Calculated properties

Calculations on Ti2GaSn in I-4m2 with HSE06 hybrid DFT yield a density of states within about 0.2 eV of the Fermi level of 0.459 states/eV per atom, a mean Fermi velocity of 4.727 10⁵ m/s, a shear modulus (Hill average) of 73.85 GPa, a Young's modulus (Hill average) of 184.7 GPa, an elastic constant C11 of 206.5 GPa and an elastic constant C12 of 123.6 GPa.
With r2SCAN meta-GGA, we obtain for Cs3Au3P2 in R-3m, No. 166 a volume of 32.6 Å³ per atom.
With SevenNet-0 (machine-learned potential), we obtain for Hf2ZrNi in P4/mmm, No. 123 a volume of 19.5 Å³ per atom.
With SevenNet-0 (machine-learned potential), we obtain for Ca2InIO6 in R3, No. 146 a shear modulus (Hill average) of 24.12 GPa, a Young's modulus (Hill average) of 64.00 GPa, an elastic constant C11 of 111.3 GPa, an elastic constant C12 of 59.95 GPa, an elastic constant C13 of 41.55 GPa and an elastic constant C33 of 69.66 GPa.
Calculations on TiNb2GaC3 in R3m, No. 160 with OFR2 yield a density of states within about 0.2 eV of the Fermi level of 0.652 states/eV per atom.
Calculations on SnGe in P-6m2, No. 187 (under uniaxial strain of -3% in the [0001] direction, other dimensions fixed) with DFT (PBEsol) yield a density of states within about 0.2 eV of the Fermi level of 0.055 states/eV per atom, an energy relative to the unstrained cell of 10.59 meV/atom and a uniaxial stress, positive in tension of -3.883 GPa.
Calculations on TaRuN2 in Pmm2, No. 25 with HSE06 hybrid DFT yield a formation energy of -0.32 eV per atom.
Calculations on Nb3Co2In3 in P-62m, No. 189 with HSE06 hybrid DFT (remark: without LO-TO splitting) yield a highest zone-center phonon frequency of 248 cm⁻¹.
With PBEsol+DMFT, we obtain for Zr3NiO in Cmcm, No. 63 ((010) in-plane biaxial strain of +0.75%) a largest lasting moment of a d shell in the paramagnet of 0.040 μB, a largest instantaneous moment of a d shell of 1.058 μB and a mass enhancement of the quasiparticles of 1.057.
With DFT (PBEsol), we obtain for SrHfF6 in Fm-3m, No. 225 (initial structure: R-3) a lowest optical phonon at the zone centre (negative if imaginary) of 29.52 cm⁻¹, a mean electronic relative permittivity of 1.901, a long-wavelength refractive index (mean over directions) of 1.379 and a birefringence (extraordinary less ordinary index) of 0.000.
With DFT (PBEsol), we obtain for Rh2Co3Ni in C2/m, No. 12 (+1% axial strain in the [001] direction) a net magnetic moment of 1.08 μB per atom.
Calculations on SiGe in R-3m, No. 166 ((0001) in-plane biaxial strain of -0.75%) with GFN1-xTB (tight binding) yield an energy relative to the unstrained cell of 1.387 meV/atom and a mean in-plane stress, positive in tension of -1.292 GPa.